Task: estimate the r2SCAN+rVV10//rev-vdW-DF2 result for the reaction Al(CH3)3* → Al(CH3)2* + CH3* on Al-terminated γ-TiAl(110) precovered with 8.8 Cl per nm² (1.37 nm² cell) (remark: the same calculation in rev-vdW-DF2 missed its lab check on clean surfaces' barriers; the layer has a lower arrangement that the search missed; the surface itself rearranges; counts from the reactant's rearranged layer; the search may have missed a lower arrangement of the layer; may include a further rebuilding of the surface; the layer is metastable; the slab's lower magnetic state isn't used; it binds differently on the clean surface).
Answer: ΔΔE_TS (covered − clean, each vs. gas phase) 0.84 eV

Task: estimate the r2SCAN+rVV10//rev-vdW-DF2 result for the splitting of surface-bound MoO$_{2}$Cl$_{2}$ into adsorbed MoOCl$_{2}$ and one oxygen adatom on the silicon-terminated (110) face of Mo$_{3}$Si precovered with 5.9 iodine atoms per square nanometer (1.35 nm² cell) (remark: the same calculation in rev-vdW-DF2 missed its lab check on clean surfaces' barriers; the barrier may be far too high, as the path may not begin at the reactant's lowest pose; the saddle has no imaginary mode on a rigid slab; the layer rearranges into a higher form than its reference, and a lower one may exist; it binds differently on the clean surface).
Answer: ΔΔE_TS (covered − clean, each vs. gas phase) 2.25 eV

Task: estimate the rev-vdW-DF2 result for Mo–Cl bond scission in surface-bound Mo((CH$_{3}$)$_{3}$CN)2Cl$_{2}$, yielding Mo((CH$_{3}$)$_{3}$CN)2Cl* and Cl*, on a (110) molybdenum surface with 14.3 coadsorbed Zn atoms per nm² (1.75 nm² cell) (remark: this method missed its lab check on clean surfaces' barriers; the clean surface's value is doubtful).
Answer: ΔΔE_TS (covered − clean, each vs. gas phase) 4.04 eV

Q: What does RPBE//rev-vdW-DF2 give for the reaction Co(Me-amd)2* → Co(CH3NC(CH2)NCH3)(Me-amd)* + H* on Si-terminated CoSi2(111) precovered with 8.1 Cl per nm² (1.49 nm² cell, Me-amd: N,N'-dimethylacetamidinate) (remark: the surface itself rearranges; the clean surface was searched harder than the layer; it binds differently on the clean surface)?
A: The ΔΔE_TS (covered − clean, each vs. gas phase) is 3.45 eV.

Task: estimate the rev-vdW-DF2 result for the dissociation of adsorbed (CH$_{3}$)$_{3}$CNH$_{2}$ into adsorbed CH$_{3}$C(CH$_{2}$)(CH$_{3}$)NH$_{2}$ and H on Ir(111) at an EtCp precoverage of 1.9 nm⁻² (1.61 nm² cell) (remark: this method missed its lab check on clean surfaces' barriers; the clean surface's cell may differ in width).
Answer: ΔΔE_TS (covered − clean, each vs. gas phase) 0.54 eV

Q: What does RPBE//rev-vdW-DF2 give for H abstraction from CH$_{3}$CH(CH$_{3}$)OH* forming CH$_{3}$CH(CH$_{3}$)O* and H* on Rh(111) functionalized with 1.9 acac per nm² (1.57 nm² cell, acac: acetylacetonate) (remark: the barrier may be too high, as the path starts above the reactants' lowest state; the clean surface's cell may differ in width)?
A: The ΔΔE_TS (covered − clean, each vs. gas phase) is 0.48 eV.

Q: What does rev-vdW-DF2 give for the reaction Mo((CH3)3CN)2(N(CH3)2)2* → Mo((CH3)3CN)2(CH3NCH2)(N(CH3)2)* + H* on Si-terminated tetragonal MoSi2(112) precovered with 3.6 I per nm² (1.65 nm² cell) (remark: this method missed its lab check on clean surfaces' barriers; it binds differently on the clean surface)?
A: The ΔΔE_TS (covered − clean, each vs. gas phase) is 0.74 eV.

Task: estimate the rev-vdW-DF2 result for the reaction Ru(Me-amd)2(CO)2* → Ru(Me-amd)2(CO)* + CO* on Ru(0001) precovered with 4.4 C2H5 per nm² (1.59 nm² cell, Me-amd: N,N'-dimethylacetamidinate) (remark: this method missed its lab check on clean surfaces' barriers; the barrier may be too high, as the path starts above the reactants' lowest state; the layer rearranges into a higher form than its reference, and a lower one may exist; the search may have missed a lower arrangement of the layer; the clean surface was searched harder than the layer; it binds differently on the clean surface).
Answer: ΔΔE_TS (covered − clean, each vs. gas phase) 3.17 eV

Task: estimate the RPBE//rev-vdW-DF2 result for Si$_{2}$Cl$_{6}$* → 2 SiCl$_{3}$* on Ta-precovered, Si-terminated TaSi$_{2}$(10$\bar{1}$2) (17.7 Ta nm⁻²) (1.53 nm² cell) (remark: the layer has a lower arrangement that the search missed; only an estimate, as no saddle converged; a reactant or product has no intact minimum; it binds differently on the clean surface).
Answer: ΔΔE_TS (covered − clean, each vs. gas phase) -2.00 eV

Task: estimate the r2SCAN+rVV10//rev-vdW-DF2 result for the TiBr$_{3}$–Br bond-breaking step TiBr$_{4}$* → TiBr$_{3}$* + Br* on Al-terminated Al$_{3}$Ti(110) with 5.7 C$_{2}$H$_{5}$ nm⁻² preadsorbed (1.4 nm² cell) (remark: the same calculation in rev-vdW-DF2 missed its lab check on clean surfaces' barriers; the barrier may be too high, as the path starts above the reactants' lowest state; the program warned about an electronic state; the layer rearranges into a higher form than its reference, and a lower one may exist; only an estimate, as no saddle converged; it binds differently on the clean surface; the clean surface's value is doubtful).
Answer: ΔΔE_TS (covered − clean, each vs. gas phase) 2.64 eV

Task: estimate the rev-vdW-DF2 result for the reaction H2* → 2 H* on Si-terminated IrSi(011) (axes b < a < c) precovered with 7.6 Si per nm² (1.57 nm² cell) (remark: this method missed its lab check on clean surfaces' barriers; the clean surface was searched harder than the layer; the clean surface's value is doubtful; it binds differently on the clean surface).
Answer: ΔΔE_TS (covered − clean, each vs. gas phase) -0.13 eV